crystal & space group & system & method & remark & spin density integrated over the atom's Voronoi cell [electrons] \\
\hline
ferroelectric orthorhombic HfO$_2$ & - & Ti-Al pair ($\mathrm{Ti_{Hf}}$–$\mathrm{Al_{Hf}}$), charge 0, spin 1/2, about C1 symmetry, nucleus: Hf with 7 O at 2.06 to 2.32 Å, 3.54 Å from the atom with the most spin & PBEsol on HSE06 geometries & a lower, rearranged state exists; the electron may be partly the host's own & 0.000 \\
4H-SiC & - & complex of H at an interstitial site and Si-site vanadium, 4H polytype, charge -1, spin 1/2, on the hexagonal site of Si, about Cs symmetry, nucleus: C with 3 Si at 1.84 to 1.87 Å and 1 V at 2.00 Å, 2.0 Å from the atom with the most spin, mean of 2 alike & r²SCAN on HSE06 geometries & - & -0.010 \\
ZrHfO$_4$ & Pc, no. 7 & H-Y pair ($\mathrm{H_{i}}$–$\mathrm{Y_{Hf}}$), polar orthorhombic phase, Hf and Zr in alternate (001) planes, charge -1, spin 1/2, about C1 symmetry, nucleus: Y with 7 O at 2.16 to 2.38 Å and 1 H at 2.41 Å, part of the defect, 3.39 Å from the atom with the most spin & PBEsol on HSE06 geometries & this charge is never the stable one & 0.024 \\